## AgCa3 (Pm-3m)
HISS results
DOS within ~0.2 eV of EF: 0.679 states/eV per atom
mean carrier speed at the Fermi energy: 4.155 10⁵ m/s

## Sc6O (P-31m)
WC results
DOS within ~0.2 eV of EF: 1.546 states/eV per atom

## Zn3Sr2 (P-3m1)
HSE results
DOS within ~0.2 eV of EF: 0.539 states/eV per atom

## PdLaGe2Si (I4mm), ε_biax = -1% in the (100) plane
GGA-PBEsol results
DOS within ~0.2 eV of EF: 0.271 states/eV per atom
E_strain: 1.258 meV/atom
mean in-plane stress σ∥ (positive = tensile): -1.298 GPa

## B2 GaCo, strained +2.25% in shear between [001] and [110]
HSE results
DOS within ~0.2 eV of EF: 0.277 states/eV per atom
mean carrier speed at the Fermi energy: 4.134 10⁵ m/s
E_strain: 2.023 meV/atom
shear stress: 2.637 GPa

## CrTa2Ti (P4/mmm)
HSE results
DOS within ~0.2 eV of EF: 0.990 states/eV per atom
mean carrier speed at the Fermi energy: 3.965 10⁵ m/s

## Mo2SiGe (Amm2)
optB88-vdW results
DOS within ~0.2 eV of EF: 0.591 states/eV per atom

## NbSi (Pnma)
WC results
DOS within ~0.2 eV of EF: 0.563 states/eV per atom

## A15 SnMo3 (Pm-3n), ε_biax = +1.6% in the (110) plane
r2SCAN+SOC results
DOS within ~0.2 eV of EF: 0.577 states/eV per atom
E_strain: 10.19 meV/atom
mean in-plane stress σ∥ (positive = tensile): 6.023 GPa

## WC-type NbN (P-6m2)
OFR2 results
DOS within ~0.2 eV of EF: 0.105 states/eV per atom

## V3ZrC2N2 (Pmmm)
HSE results
DOS within ~0.2 eV of EF: 0.412 states/eV per atom

## TiMoRuPt (Pmmm)
OFR2 results
DOS within ~0.2 eV of EF: 0.978 states/eV per atom
mean carrier speed at the Fermi energy: 4.548 10⁵ m/s

## NiAg2In4 (R-3m)
optB86b-vdW results
DOS within ~0.2 eV of EF: 0.436 states/eV per atom

## W3Mo2Ta (P4/mmm), at the lattice parameters of TaNb2W3
r²SCAN results
DOS within ~0.2 eV of EF: 0.416 states/eV per atom
directionally averaged bare plasma frequency: 6.370 eV
unscreened plasma energy in the basal plane: 6.457 eV
ħω_p,c: 6.191 eV
(ρλ)_avg over directions: 10.02 10⁻¹⁶ Ω m²
ρ0λ within the basal plane: 9.912 10⁻¹⁶ Ω m²

## SrAg4 (I4/mmm)
HSE results
DOS within ~0.2 eV of EF: 0.288 states/eV per atom

## Ge6SiC (P3m1), ε_biax = +0.75% in the (0001) plane
HSE results
DOS within ~0.2 eV of EF: 0.062 states/eV per atom
E_strain: 1.392 meV/atom
mean in-plane stress σ∥ (positive = tensile): 1.462 GPa